At the rev-vdW-DF2 level, ordered Sn0.5Ge0.5S in #11 shows a calculated smallest direct gap of 1.016 eV. At the MACE-MPA-0 (machine-learned potential) level, AgBiPI in #160 shows a shear modulus (Hill average) of 3.64 GPa, a Young's modulus (Hill average) of 10.32 GPa, an elastic constant C11 of 41.85 GPa, an elastic constant C12 of 21.47 GPa, an elastic constant C13 of 14.13 GPa and an elastic constant C33 of 21.19 GPa. According to MACE-MPA-0 (machine-learned potential), a (11-20)-oriented surface of hexagonal yttrium oxysulphide in #164 (3.8 Å film) has a surface energy of 1.0 J/m². At the PET-MAD-S 1.6+D3(BJ) (machine-learned potential) level, As-site C (site 5 of 5) in ordered Ga0.6Al0.4As in #8 (1 in 15) shows a substitution energy of 2.0 eV. At the DFT-PBEsol level, Pb6SeS2Te3 in #8 (remark: doubtful) shows an electron effective mass of 0.13 electron masses. According to DFT-PBEsol, neutral O in an interstitial position in Pb3STe2 in #139 (30-atom cell, from the pure elements) has a formation energy of 0.7 eV. According to DFT (LDA), the (0001) surface of ilmenite-type MgSnO3 in R-3 (18.6 Å film) has an electron affinity of 3.3 eV. At the revTPSS level, Ni8As6BiSb in #42 (remark: doubtful: it includes the strain energy of another functional's geometry) shows a formation energy of -0.2 eV per atom. At the DFT-PBEsol level, Hf-site Nb (site 3 of 3) in HfSiC2 in #156 (1 in 12) (remark: doubtful) shows a substitution energy of 0.4 eV. According to PET-MAD-S 1.6 (machine-learned potential), a neutral Ge vacancy (site 4 of 5) in ordered Sn0.375Ge0.625 in #160 (32-atom cell, Ge-rich) has a formation energy of 2.2 eV. At the DFT-PBEsol level, the (001) surface of rock-salt PbSe in Fm-3m (12.4 Å film) shows a calculated band gap of 1.0 eV. When bulk PbSe (cubic, Fm-3m) is measured, the band gap is 0.28 eV. At the MACE-MPA-0 (machine-learned potential) level, a two-dimensional crystal of HfNbS4 in #10 (1 layer) (remark: doubtful: it includes the strain energy of another functional's geometry) shows a formation energy of -1.3 eV per atom.